With r2SCAN, we obtain for Al9 Co3 La2 (Cmcm, No. 63) a spin polarization of the current (negative for minority spin) of 24 %, a lowest intraband plasma frequency over all polarization directions of 1.55 eV, a largest principal plasma frequency of 2.44 eV, a ρ × λ of 36.2 10⁻¹⁶ Ω m², a ρλ along the best axis of 28.1 10⁻¹⁶ Ω m² and a worst-axis ρλ product of 63.3 10⁻¹⁶ Ω m².
With r2SCAN, we obtain for Mg1 Nd1 Sb2 (Pbcm, No. 57) a spin polarization of the current (negative for minority spin) of 0.00 %, a lowest intraband plasma frequency over all polarization directions of 0.90 eV, a maximum ω$_{p}$ along any direction with the r2SCAN meta-GGA of 5.31 eV, a ρ × λ of 45.7 10⁻¹⁶ Ω m², a ρλ along the best axis of 19.7 10⁻¹⁶ Ω m² and a worst-axis ρλ product of 291.2 10⁻¹⁶ Ω m².
Calculations on ZnGa3Al3 (R3) with r2SCAN yield a spin polarization of the current (negative for minority spin) of 0.00 %, a lowest intraband plasma frequency over all polarization directions of 10.50 eV, a largest principal plasma frequency of 10.71 eV, a ρ × λ of 6.4 10⁻¹⁶ Ω m², a ρλ along the best axis of 6.4 10⁻¹⁶ Ω m² and a worst-axis ρλ product of 6.6 10⁻¹⁶ Ω m².
Calculations on Ba1 Bi1 K1 Nb1 O6 (F-43m, No. 216) with r2SCAN yield a spin polarization of the current (negative for minority spin) of 0.00 %, a lowest intraband plasma frequency over all polarization directions of 3.00 eV, a largest principal plasma frequency of 3.00 eV, a ρ × λ of 29.8 10⁻¹⁶ Ω m², a ρλ along the best axis of 29.8 10⁻¹⁶ Ω m² and a worst-axis ρλ product of 29.8 10⁻¹⁶ Ω m².